Calculated properties

| formula | system | theory | remark | result |
|---|---|---|---|---|
| amorphous indium gallium oxide with an atomic In:Ga ratio of 1:1 | Ga atom (bonded to 4 O; to 5 O without the defect; 2.31 Å from the defect) at an O vacancy (charge +2; the missing O was bonded to 3 In and 1 Ga; nearest metals In at 2.0 Å, In at 2.1 Å, Ga at 2.3 Å, In at 2.5 Å and Ga at 3.3 Å) | DFT (r2SCAN) | such values missed their lab check; a learned potential made the glass | quadrupole coupling C_Q of ⁷¹Ga 31.1 MHz; field-gradient asymmetry η 0.47 |
| amorphous Ga-Zn oxide (Ga:Zn = 1:1) | Ga atom (bonded to 4 O; 2.06 Å from the defect) at an O vacancy (charge 0; the missing O was bonded to 3 Ga; nearest metals Ga at 1.5 Å, Ga at 1.9 Å, Ga at 2.1 Å, Zn at 3.2 Å and Zn at 3.6 Å) | HSE06 on r2SCAN geometries | such values missed their lab check; a learned potential made the glass; includes a lasting rearrangement of the glass | quadrupole coupling C_Q of ⁷¹Ga -14.7 MHz |
| amorphous gallium zinc oxide with an atomic Ga:Zn ratio of 5:1 | Ga atom (bonded to 4 O; 3.01 Å from the defect) at interstitial H (charge -1; as a hydroxyl; nearest metals Ga at 2.4 Å, Ga at 2.5 Å, Ga at 2.9 Å, Ga at 3.0 Å and Ga at 3.2 Å) | LAK on r2SCAN geometries | such values missed their lab check; a learned potential made the glass; metals trap two of the electrons; includes a lasting rearrangement of the glass; the sign means little, as η is near 1 | quadrupole coupling C_Q of ⁷¹Ga -3.5 MHz |
| non-crystalline In–Ga–Zn oxide with [In]:[Ga]:[Zn] = 1:4:1 | Ga atom (bonded to 5 O; 2.53 Å from the defect) at interstitial H (charge +1; as a hydroxyl; nearest metals Ga at 2.5 Å, Ga at 2.6 Å, Ga at 2.6 Å, Ga at 3.1 Å and Ga at 3.2 Å) | DFT (r2SCAN) | such values missed their lab check; a learned potential made the glass | quadrupole coupling C_Q of ⁷¹Ga 15.2 MHz; field-gradient asymmetry η 0.47 |
| amorphous In-Ga-Zn oxide (In:Ga:Zn = 2:3:1) | Ga atom (bonded to 4 O and 1 H; to 4 O without the defect; 1.94 Å from the defect) at an O vacancy with one H 2.6 Å away (charge -1; as H on metal; the missing O was bonded to 3 In; the metals nearest to the vacant site are In at 1.5 Å, In at 2.0 Å, In at 2.3 Å, Ga at 3.1 Å and Zn at 3.2 Å) | HSE06 on r2SCAN geometries | such values missed their lab check; a learned potential made the glass; metals trap two of the electrons, and in HSE06 such forms are almost never as stable as charge +1 | quadrupole coupling C_Q of ⁷¹Ga -20.2 MHz |
| amorphous gallium zinc oxide with an atomic Ga:Zn ratio of 2:1 | Ga atom (bonded to 4 O at 1.83 to 1.86 Å), quenched structure 8, no defects | LAK on r2SCAN geometries | such values missed their lab check; a learned potential made the glass | quadrupole coupling C_Q of ⁷¹Ga 10.2 MHz |
| amorphous indium gallium oxide with an atomic In:Ga ratio of 2:1 | Ga atom (bonded to 6 O; to 5 O without the defect; 3.41 Å from the defect) at an O vacancy (charge +2; the missing O was bonded to 2 In and 1 Ga; nearest metals Ga at 2.0 Å, In at 2.2 Å, In at 2.6 Å, In at 3.0 Å and Ga at 3.4 Å) | HSE06 on r2SCAN geometries | such values missed their lab check; a learned potential made the glass | quadrupole coupling C_Q of ⁷¹Ga -14.2 MHz |
| amorphous In-Ga oxide (In:Ga = 1:5) | Ga atom (bonded to 5 O at 1.88 to 2.02 Å) (the lower in coupling of 2 such), defect-free, quenched sample 8 | LAK on r2SCAN geometries | such values missed their lab check; a learned potential made the glass; the sign means little, as η is near 1 | quadrupole coupling C_Q of ⁷¹Ga -7.0 MHz |
| amorphous In-Ga oxide (In:Ga = 1:2) | Ga atom (bonded to 4 O at 1.81 to 1.92 Å) (the lower in coupling of 2 such), defect-free, quenched sample 6 | r2SCAN with semicore states | such values missed their lab check; a learned potential made the glass | quadrupole coupling C_Q of ⁷¹Ga 21.1 MHz |
| non-crystalline In–Ga–Zn oxide with [In]:[Ga]:[Zn] = 3:2:1 | Ga atom (bonded to 4 O; 2.60 Å from the defect) at an O vacancy (charge 0; the missing O was bonded to 1 In, 1 Ga and 1 Zn; nearest metals Zn at 2.1 Å, In at 2.3 Å, Ga at 2.5 Å, Ga at 2.6 Å and Zn at 3.2 Å) | DFT (r2SCAN) | such values missed their lab check; a learned potential made the glass | quadrupole coupling C_Q of ⁷¹Ga -24.8 MHz; field-gradient asymmetry η 0.48 |
| non-crystalline In–Ga–Zn oxide with [In]:[Ga]:[Zn] = 3:1:1 | Ga atom (bonded to 4 O; 3.51 Å from the defect) at interstitial H (charge -1; as a hydroxyl; nearest metals Zn at 2.3 Å, In at 2.4 Å, In at 2.5 Å, In at 3.0 Å and In at 3.2 Å) | DFT (r2SCAN) | such values missed their lab check; a learned potential made the glass; it may ionize in a larger cell; metals trap two of the electrons, and in HSE06 such forms are almost never as stable as charge +1 | quadrupole coupling C_Q of ⁷¹Ga 26.5 MHz; field-gradient asymmetry η 0.33 |
| amorphous Ga2O3 | Ga atom (bonded to 5 O; 3.66 Å from the defect) at an O vacancy (charge 0; the missing O was bonded to 3 Ga; nearest metals Ga at 1.4 Å, Ga at 1.7 Å, Ga at 2.3 Å, Ga at 3.0 Å and Ga at 3.6 Å) | LAK on r2SCAN geometries | such values missed their lab check; a learned potential made the glass | quadrupole coupling C_Q of ⁷¹Ga 19.8 MHz |
| non-crystalline In–Ga–Zn oxide with [In]:[Ga]:[Zn] = 1:1:2 | Ga atom (bonded to 4 O at 1.80 to 1.88 Å), quenched structure 8, no defects | LAK on r2SCAN geometries | such values missed their lab check; a learned potential made the glass | quadrupole coupling C_Q of ⁷¹Ga -11.8 MHz |
| amorphous-phase InGaZnO4 | Ga atom (with a share of the trapped electrons; neighbours O at 1.84, 1.97 and 2.02 Å; nearest metal Zn at 2.58 Å; 1.48 Å from the defect) at an O vacancy with one H 2.3 Å away (charge -1; as H on metal; the missing O was bonded to 1 In and 2 Ga; the metals nearest to the vacant site are Ga at 1.5 Å, Zn at 1.6 Å, Zn at 2.3 Å, Ga at 2.5 Å and Ga at 3.0 Å) | DFT (r2SCAN) | such values missed their lab check; a learned potential made the glass; metals trap two of the electrons, and in HSE06 such forms are almost never as stable as charge +1 | quadrupole coupling C_Q of ⁷¹Ga -29.6 MHz; field-gradient asymmetry η 0.56 |
| non-crystalline In–Ga–Zn oxide with [In]:[Ga]:[Zn] = 1:3:2 | Ga atom (bonded to 4 O at 1.83 to 1.89 Å), quenched structure 6, no defects | LAK on r2SCAN geometries | such values missed their lab check; a learned potential made the glass; the sign means little, as η is near 1 | quadrupole coupling C_Q of ⁷¹Ga -13.8 MHz |
| amorphous gallium zinc oxide with an atomic Ga:Zn ratio of 1:2 | Ga atom (bonded to 4 O; 2.92 Å from the defect) at interstitial H (charge +1; as a hydroxyl; nearest metals Zn at 2.4 Å, Ga at 2.4 Å, Zn at 2.5 Å, Zn at 2.7 Å and Ga at 2.9 Å) | LAK on r2SCAN geometries | such values missed their lab check; a learned potential made the glass | quadrupole coupling C_Q of ⁷¹Ga -12.6 MHz |
| amorphous gallium zinc oxide with an atomic Ga:Zn ratio of 1:5 | Ga atom (bonded to 4 O; 2.79 Å from the defect) at an O vacancy holding two H (charge 0; as two H on metals; the missing O was bonded to 2 Ga and 1 Zn; nearest metals Ga at 1.8 Å, Zn at 2.0 Å, Ga at 2.8 Å, Zn at 3.2 Å and Zn at 3.3 Å) | DFT (r2SCAN) | such values missed their lab check; a learned potential made the glass; includes a lasting rearrangement of the glass | quadrupole coupling C_Q of ⁷¹Ga 21.6 MHz; field-gradient asymmetry η 0.28 |